Compound & Symmetry & Case & Method & Remark & Result \\
\hline
Langmuir–Hinshelwood step Co(tmeda)Cl2* + SiCl3* → Co(tmeda)Cl* + SiCl4* on Si-terminated CoSi2(111) & - & tmeda: tetramethylethylenediamine & harmonic transition-state theory on RPBE//rev-vdW-DF2 & close to its periodic image, so may depend on the cell's size; further bonds break past the saddle & log10 of the forward reaction rate per site in s⁻¹ at unit coverages and 200 °C 5.1; log10 of the forward reaction rate per site in s⁻¹ at unit coverages and 300 °C 6.3; log10 of the forward reaction rate per site in s⁻¹ at unit coverages and 400 °C 7.2 \\
rutile TiO2 & P42/mnm & aluminum–fluorine defect pair (AlTi–FO), charge -1, spin 1/2, about C1 symmetry, nucleus: Ti with 6 O at 1.88 to 2.06 Å, 2.89 Å from the atom with the most spin & PBEsol on HSE06 geometries & hardly checked against measurements for such a metal; the orbital term is left out, and may be large & A_dip(⁴⁷Ti) (A∥ = A_iso + 2A_dip) 1.73 MHz \\
monoclinic ZrO2 & P21/c & carbon–hafnium defect pair (CO–HfZr), charge -1, spin 1/2, on the O site with 4 Zr at a mean 2.21 Å, about C1 symmetry, nucleus: O with 1 Hf at 2.15 Å and 3 Zr at 2.19 to 2.26 Å, 2.69 Å from the atom with the most spin & r2SCAN on HSE06 geometries & this charge is never the stable one & e²qQ/h for ¹⁷O -0.64 MHz; N↑ − N↓ in the atom's Voronoi cell 0.033 electrons \\
gas-phase formation of Mo(NH2)2F4 and HF from Mo(NH2)F5 and NH3 by protonolysis & - & - & transition-state theory with Eckart tunneling on CCSD(T)//ωB97X-D3(BJ) & the same calculation in ωB97M-V missed its lab check on rates; its basis overbinds saddles with such heavy atoms, so the barrier is probably too low & log10(k_∞/cm³ molecule⁻¹ s⁻¹) at 100 °C -19.3; log10(k_∞/cm³ molecule⁻¹ s⁻¹) at 200 °C -18.3; log10(k_∞/cm³ molecule⁻¹ s⁻¹) at 300 °C -17.5; log10(k_∞/cm³ molecule⁻¹ s⁻¹) at 400 °C -17.0 \\
amorphous In-Zn oxide (In:Zn = 5:1) & - & In atom (neighbours O at 2.10, 2.15, 2.21 and 2.25 Å; H at 1.83 Å; nearest metal In at 3.53 Å; 1.83 Å from the defect) at an O vacancy holding two H (charge 0; as two H on metals; the missing O was bonded to 3 In; nearest metals In at 2.0 Å, In at 2.1 Å, In at 2.2 Å, In at 3.3 Å and Zn at 3.3 Å) & r2SCAN & not checked against measurements; a learned potential made the glass; with the core hole its sign may differ & initial-state In 1s core-level binding energy shift relative to the In average in the defect-free film 0.30 eV; In 1s BE shift (initial state only, same atom, defective minus pristine) -0.06 eV \\
bare Si0.5Ge0.5(100), with buckled dimers (p(2×2)) & - & Si atom (bonded to 2 N and 2 C) of intact adsorbed SiMe2(NMe2)2, coverage 0.82 per nm² & r2SCAN ΔSCF on r2SCAN+rVV10 geometries & not checked against measurements; one random arrangement of the alloy; at best metastable, as a reacted form is lower & ΔE_b(Si 2p3/2) vs. gas-phase (CH3)2Si[N(CH3)2]2 (Si bonded to 2 N and 2 C) 0.85 eV; initial-state part of the Si 2p3/2 shift (relative to Si bonded to 2 N and 2 C in gaseous SiMe2(NMe2)2) 2.30 eV; final-state (screening) part of the Si 2p3/2 shift (relative to Si bonded to 2 N and 2 C in gaseous SiMe2(NMe2)2) -1.45 eV \\
hexafluorobutadiene adsorbed on aminated monoclinic HfO2(001), with 3.8 bridging NH2 and 3.8 bridging OH per nm² & - & coverage 0.95 per nm², intact & rev-vdW-DF2//r2SCAN+rVV10 & not checked against measurements; the surface is metastable, as it has a lower form; at best metastable, as a reacted form is lower in r2SCAN+rVV10 & adsorption energy E_ads (negative = exothermic) -0.42 eV \\
an adlayer of C2H4 on Rh(100) & - & 1.16 nm² cell & RPBE//rev-vdW-DF2 & - & coverage-averaged adsorption energy at 6.0/nm², per adsorbate, negative when stable -0.18 eV; coverage-averaged adsorption energy at 6.9/nm², per adsorbate, negative when stable 0.10 eV \\
single magnesium adatom on a bare GaN(10-10) surface & - & not reacted with the substrate & r2SCAN+rVV10 & this method missed its lab check; the intact adatom is only metastable & −E_ads, relative to the free atom (positive for stable adsorption) 1.84 eV \\
InGaZnO4 (amorphous) & - & one Ar atom, saddle-point configuration at one amorphous cell's bottleneck, nearest atom 0.75 Å from the bottleneck center in the gas-free matrix, minimum penetrant–matrix distance Ar–In 2.70 Å & r2SCAN+rVV10 & a learned potential made the glass; bonds of the glass change; the gas only turns or shifts at the saddle; a lower path may be missing & net Bader charge of the argon atom -0.03 e; maximum atomic displacement of the glass 2.21 Å; energy cost of deforming the glass 3.47 eV; strain energy still stored in the matrix after removal of the gas species 1.82 eV \\
0.25 ML O(hcp)/Ru(0001)-(2×2) & - & O atom (in a molecule with no bond to the surface; bonded to C and Si) of intact adsorbed SiMe3(OEt), at a coverage of 0.99/nm² & PBEsol ΔSCF on r2SCAN+rVV10 geometries & not checked against measurements & core-level O 1s binding-energy shift (relative to O bonded to C and Si in gaseous SiMe3(OEt), after adding the adsorbate-free surface's work function) -0.37 eV \\
a-InGaO (In:Ga = 1:2) & - & O atom (neighbours Ga at 1.78 Å (which has 4 O), In at 1.97 Å (4 O); 2.92 Å from the defect) at an O vacancy (charge 0; the missing O was bonded to 2 In and 1 Ga; nearest metals In at 1.8 Å, Ga at 1.8 Å, In at 2.5 Å, Ga at 3.6 Å and Ga at 3.6 Å) & r2SCAN ΔSCF & not checked against measurements; a learned potential made the glass & E_B(O 1s) − ⟨E_B(O 1s, defect-free film)⟩ -0.54 eV \\